Computed values

Crystal; Space group; System; Theory; Remark; Result
β-N4Si3; -; (B_Si–Si_N) defect complex, charge +1, spin 1/2, on the N site with 3 Si at a mean 1.73 Å, about C1 symmetry, nucleus: N with 1 B at 1.51 Å and 2 Si at 1.74 to 1.75 Å, 2.78 Å from the atom with the most spin; HSE06; -; "a_iso(¹⁴N) 27.1 MHz; dipolar hyperfine coupling T of ¹⁴N (A∥ = A_iso + 2T) 6.34 MHz; quadrupolar coupling constant C_Q for nitrogen-14 -1.89 MHz; electric field gradient asymmetry parameter 0.34; ∫(ρ↑ − ρ↓) dV over the atom's Voronoi cell 0.123 electrons; integrated s spin density inside the atomic PAW sphere 0.010 electrons"
bare cubic TaN(100), distorted; -; "surface Ta atom (bonded to 5 N, and to Se of the adsorbate; 0.6 Å below the adsorbate-free surface's top heavy atom) beside reacted H2Se (split into HSe (on Ta) and H (on N)), coverage 0.65 per nm²"; PBEsol ΔSCF on r2SCAN+rVV10 geometries; "its lab check passed, but had no case like this; the thin slab distorts; the surface is metastable, as it has a lower form; the slab is probably too thin, so it may be 0.4 eV off; other products may be lower"; Ta 4f7/2 core-level shift with respect to the substrate line -0.24 eV
rhombohedral AlLaO3; #167; Co_Al defect, M_tot = 1 μ_B at q = +1, M_tot = 0 μ_B at q = 0; HISS; such values missed their lab check; "relaxation energy in charge state +1, from the equilibrium geometry of charge state 0 0.86 eV; Huang–Rhys factor in charge state +1, starting from the geometry of charge state 0 15; 1D effective phonon energy ħΩ, charge +1, +1/0 CCD 49 meV; relaxation energy in charge state 0, from the equilibrium geometry of charge state +1 0.89 eV; Huang–Rhys factor in charge state 0, starting from the geometry of charge state +1 15; 1D effective phonon energy ħΩ, charge 0, +1/0 CCD 50 meV"
pristine (001) facet of C54-type TiSi2; -; "surface Si atom (bonded to 2 Si and 4 Ti, and to S of the adsorbate; level with the adsorbate-free surface's top heavy atom) beside intact adsorbed SO2, surface concentration Γ = 0.64 nm⁻²"; PBEsol ΔSCF on r2SCAN+rVV10 geometries; "its lab check passed, but had no case like this; the thin slab distorts; the surface is metastable, as it has a lower form; at best metastable, as a reacted form is lower"; "BE(Si 2p3/2) relative to the Fermi edge with single-line experimental calibration 99.55 eV; Si 2p3/2 core-level shift with respect to the substrate line 0.39 eV"
Pca2_1 HfO2 (010) slab in vacuum (6 cation layers); -; polar axis c, 2×1 cell, bare, doped with 2 Gd for Hf and 1 O vacancy per 53 Å² cell, dopants in the second cation layer at the face with the higher vacuum level before doping; r2SCAN on r2SCAN+rVV10 geometries; "the same calculation in r2SCAN+rVV10 missed its lab check; includes the doped film's leaving its phase with the dopants in the middle"; segregation energy relative to the film center (negative if favorable) 0.068 eV per Gd
interstitial Ga near the amorphous-SiO2-on-amorphous-InGaZnO4 interface (model 2); -; 0.9 Å into amorphous InGaZnO4 from interface 2, bonded to 5 O at charge +3 and to 3 O + 1 Si at charge +1; HISS; "one site in one model; shallow levels aren't counted; includes a wider rearrangement of the stack"; "energetically favored charge state with the Fermi level at the top of the valence band of amorphous InGaZnO4 3 e; charge state of lowest formation energy at the conduction band minimum of amorphous InGaZnO4 1 e"
monoclinic O2Zr; #14; Nb_Zr defect, charge 0, spin 1/2, about C1 symmetry, nucleus: O with 1 Nb at 2.00 Å and 2 Zr at 2.10 to 2.15 Å, 2.0 Å from the atom with the most spin; r2SCAN on HSE06 geometries; -; ∫(ρ↑ − ρ↓) dV over the atom's Voronoi cell 0.025 electrons
Si; #227; interstitial Cl at the perfect screw dislocation, Burgers vector 1/2⟨110⟩, line along ⟨110⟩, core structure: glide set, reconstructed with a double period, one defect per 15.4 Å of line; r2SCAN; this method missed its lab check; "binding energy to the dislocation (positive = attractive) at a Fermi level 0.21 eV above the VBM 2.78 eV; binding energy to the dislocation (positive = attractive) at a Fermi level 0.57 eV above the VBM 2.78 eV"
C on Si's site near the interface of SiO2 on the polar faces of 4H-SiC; -; 0.9 Å into the amorphous SiO2 from interface 2, the C face, (000-1), of 4H-SiC against SiO2, at a site bonded to 1 C + 3 O; TASK; "one site in one model; shallow levels aren't counted"; q (stable for all E_F in the 4H-SiC gap) 0.00 e
diamond-cubic Ge; -; (Ga_Ge–V_Ge) defect complex, at the measured lattice, charge 0, spin 1/2, about Cs symmetry, nucleus: Ge with 3 Ge at 2.47 to 2.48 Å, with the most spin; HSE06; sensitive to the k-mesh; "∫(ρ↑ − ρ↓) dV over the atom's Voronoi cell 0.384 electrons; integrated s spin density inside the atomic PAW sphere 0.056 electrons; p contribution to the site's PAW-sphere spin magnetisation 0.166 electrons; atomic d spin population ρ_d (PAW sphere) -0.001 electrons"
MoP; #187; free-standing (11-20) nanofilm (thickness 1.13 nm), 7 layers of atoms, upper face decorated with ordered fluorine adatoms (5.6 nm⁻²), J ∥ [0001], T = 300 K; PBEsol + non-self-consistent spin-orbit coupling on rescaled r2SCAN geometries; "not checked against measurements; functionals differ widely on its moments"; "ballistic Landauer conductance per unit width at μ − E_F = -0.2 eV 8.98 G₀/nm; ballistic Landauer conductance per unit width at μ − E_F = -0.1 eV 7.70 G₀/nm; ballistic Landauer conductance per unit width at μ − E_F = +0.1 eV 8.57 G₀/nm; ballistic Landauer conductance per unit width at μ − E_F = +0.2 eV 7.02 G₀/nm"
initially bare GaAs(110), after adsorbing 11.8 Br per nm²; -; reaction 1/2 Br2(g) → Br(surface), 1.35 nm² cell; HSE06//r2SCAN+rVV10; "r2SCAN+rVV10 missed its lab check on metals; a rebuilt layer, which a real surface needn't reach"; "mean energy of reaction for building up this coverage from zero -1.16 eV; average ΔE of reaction over the coverage range from 8.9 per nm² to the present coverage -0.73 eV"